Simulation summary

LAK on r2SCAN geometries predicts that an O atom (bonded to 3 Ga; 2.55 Å from the defect) at interstitial H (charge -1; as H on metal; nearest metals Ga at 1.6 Å, Ga at 1.6 Å, Ga at 2.9 Å, Ga at 3.0 Å and Ga at 3.3 Å) in amorphous Ga-Zn-O with Ga:Zn = 5:1 (remark: such values missed their lab check; a learned potential made the glass; usually not the lowest form at this charge) has a ¹⁷O quadrupole coupling constant (C_Q) of 6.11 MHz. r2SCAN meta-GGA gives an O atom (bonded to 3 Ga; 3.70 Å from the defect) at an O vacancy with one H 2.9 Å away (charge -1; as H on metal; the missing O was bonded to 4 Ga; the metals nearest to the vacant site are Ga at 1.4 Å, Ga at 1.5 Å, Ga at 2.4 Å, Ga at 3.5 Å and Ga at 3.8 Å) in amorphous In-Ga-O with In:Ga = 1:5 (remark: such values missed their lab check; a learned potential made the glass; metals trap two of the electrons, and in HSE06 such forms are almost never as stable as charge +1) a ¹⁷O quadrupole coupling constant (C_Q) of 5.17 MHz and an EFG asymmetry parameter η of 0.25. HSE06 on r2SCAN geometries gives an O atom (bonded to 1 Ga and 2 Zn; 2.84 Å from the defect) at an O vacancy holding one H (charge +1; as H on metal; the missing O was bonded to 2 Ga and 1 Zn; nearest metals Ga at 2.1 Å, Zn at 2.3 Å, Ga at 2.4 Å, Ga at 3.0 Å and Zn at 3.2 Å) in amorphous Ga-Zn-O with Ga:Zn = 1:2 (remark: such values missed their lab check; a learned potential made the glass; includes a lasting rearrangement of the glass) a ¹⁷O quadrupole coupling constant (C_Q) of 4.61 MHz. LAK on r2SCAN geometries predicts that an O atom (bonded to 2 In and 1 Ga; 3.87 Å from the defect) at interstitial H (charge +1; as a hydroxyl; nearest metals Ga at 2.2 Å, Ga at 2.4 Å, Ga at 2.7 Å, Ga at 2.7 Å and Ga at 2.8 Å) in amorphous In-Ga oxide (In:Ga = 1:2) (remark: such values missed their lab check; a learned potential made the glass; includes a lasting rearrangement of the glass) has a ¹⁷O quadrupole coupling constant (C_Q) of 3.32 MHz. r2SCAN meta-GGA gives an O atom (bonded to 4 In; 2.70 Å from the defect) at an O vacancy holding two H (charge +2; as one H on metal and a hydroxyl; the missing O was bonded to 1 In, 2 Ga and 1 Zn; nearest metals Ga at 1.7 Å, Zn at 2.0 Å, In at 2.2 Å, Ga at 2.9 Å and In at 3.8 Å) in a-InGaZnO (In:Ga:Zn = 2:1:1) (remark: such values missed their lab check; a learned potential made the glass) a ¹⁷O quadrupole coupling constant (C_Q) of -1.44 MHz and an EFG asymmetry parameter η of 0.64. HSE06 on r2SCAN geometries gives an O atom (bonded to 3 Ga at 1.84 to 2.04 Å) (the lower in coupling of 2 such) in amorphous Ga2O3 (defect-free, quenched sample 7) (remark: such values missed their lab check; a learned potential made the glass) a ¹⁷O quadrupole coupling constant (C_Q) of 4.82 MHz. r2SCAN meta-GGA predicts that an O atom (bonded to 4 In at 2.07 to 2.26 Å) in amorphous In-Zn-O with In:Zn = 1:1 (pristine structure from quench run 5) (remark: such values missed their lab check; a learned potential made the glass) has a ¹⁷O quadrupole coupling constant (C_Q) of -1.48 MHz and an EFG asymmetry parameter η of 0.61. r2SCAN meta-GGA predicts that an O atom (bonded to 2 Ga and 2 Zn at 1.87 to 2.21 Å) in amorphous Ga-Zn oxide (Ga:Zn = 1:5) (defect-free, quenched sample 6) (remark: such values missed their lab check; a learned potential made the glass) has a ¹⁷O quadrupole coupling constant (C_Q) of -1.91 MHz and an EFG asymmetry parameter η of 0.19. HSE06 on r2SCAN geometries gives an O atom (bonded to 3 In; 3.72 Å from the defect) at interstitial H (charge -1; as H on metal; nearest metals Ga at 1.5 Å, In at 2.5 Å, Ga at 2.6 Å, Ga at 3.1 Å and In at 3.4 Å) in amorphous In-Ga-O with In:Ga = 2:1 (remark: such values missed their lab check; a learned potential made the glass; usually not the lowest form at this charge; includes a lasting rearrangement of the glass) a ¹⁷O quadrupole coupling constant (C_Q) of 5.42 MHz. r2SCAN meta-GGA gives an O atom (bonded to 3 Ga; 2.83 Å from the defect) at an O vacancy holding one H (charge +1; as H on metal; the missing O was bonded to 1 In, 2 Ga and 1 Zn; nearest metals Ga at 1.8 Å, Zn at 2.1 Å, Ga at 2.3 Å, In at 2.4 Å and Ga at 3.5 Å) in a-InGaZnO (In:Ga:Zn = 1:4:1) (remark: such values missed their lab check; a learned potential made the glass) a ¹⁷O quadrupole coupling constant (C_Q) of 4.97 MHz and an EFG asymmetry parameter η of 0.40. r2SCAN meta-GGA gives an O atom (bonded to 2 Ga and 1 Zn at 1.82 to 2.01 Å) in amorphous In-Ga-Zn oxide (In:Ga:Zn = 2:1:2) (defect-free, quenched sample 5) (remark: such values missed their lab check; a learned potential made the glass) a ¹⁷O quadrupole coupling constant (C_Q) of 5.56 MHz and an EFG asymmetry parameter η of 0.26. r2SCAN meta-GGA predicts that an O atom (bonded to 2 Ga and 1 Zn; 3.76 Å from the defect) at interstitial H (charge +1; as a hydroxyl; nearest metals Ga at 2.6 Å, In at 2.7 Å, In at 2.7 Å, Ga at 3.0 Å and Zn at 3.4 Å) in amorphous-phase InGaZnO₄ (remark: such values missed their lab check; a learned potential made the glass; includes a lasting rearrangement of the glass) has a ¹⁷O quadrupole coupling constant (C_Q) of 4.49 MHz and an EFG asymmetry parameter η of 0.59. r2SCAN meta-GGA predicts that an O atom (bonded to 2 In and 1 Ga; 3.33 Å from the defect) at an O vacancy (charge 0; the missing O was bonded to 2 In and 2 Ga; nearest metals Ga at 1.7 Å, In at 2.3 Å, Ga at 2.4 Å, In at 2.5 Å and Ga at 3.5 Å) in amorphous In-Ga-O with In:Ga = 3:1 (remark: such values missed their lab check; a learned potential made the glass; the structure isn't a minimum in HSE06; it may ionize in a larger cell) has a ¹⁷O quadrupole coupling constant (C_Q) of 6.39 MHz and an EFG asymmetry parameter η of 0.44. r2SCAN meta-GGA gives an O atom (bonded to 2 In and 2 Zn at 1.98 to 2.35 Å) in amorphous In-Zn-O with In:Zn = 1:2 (pristine structure from quench run 3) (remark: such values missed their lab check; a learned potential made the glass) a ¹⁷O quadrupole coupling constant (C_Q) of 2.47 MHz and an EFG asymmetry parameter η of 0.85. r2SCAN meta-GGA predicts that an O atom (neighbours Zn at 1.93 Å (which has 4 O), Ga at 1.96 Å (4 O), In at 2.14 Å (5 O), In at 2.58 Å (6 O); 2.04 Å from the defect) at an O vacancy with one H 3.9 Å away (charge -1; as H on metal; the missing O was bonded to 1 In, 2 Ga and 1 Zn; the metals nearest to the vacant site are Ga at 1.8 Å, In at 2.0 Å, In at 2.2 Å, Zn at 2.5 Å and In at 3.2 Å) in amorphous In-Ga-Zn oxide (In:Ga:Zn = 1:2:1) (remark: such values missed their lab check; a learned potential made the glass; the structure isn't a minimum in HSE06; metals trap two of the electrons, and in HSE06 such forms are almost never as stable as charge +1) has a ¹⁷O quadrupole coupling constant (C_Q) of 3.63 MHz and an EFG asymmetry parameter η of 0.62. r2SCAN meta-GGA gives an O atom (bonded to 3 Ga; 3.20 Å from the defect) at interstitial H (charge -1; as H on metal; nearest metals Ga at 1.6 Å, Zn at 1.9 Å, Ga at 3.0 Å, Ga at 3.3 Å and Ga at 3.6 Å) in amorphous Ga-Zn-O with Ga:Zn = 2:1 (remark: such values missed their lab check; a learned potential made the glass; usually not the lowest form at this charge; includes a lasting rearrangement of the glass) a ¹⁷O quadrupole coupling constant (C_Q) of 5.43 MHz and an EFG asymmetry parameter η of 0.53.